{"formula": "tetragonal Hf2TiSiO8", "sg": "I-4m2", "xc": "DFT-PBE", "remark": "doubtful: it includes the strain energy of another functional's geometry", "E_mix (ref. HfSiO4 and HfTiO4, both I41/amd) [meV/atom]": 8.663}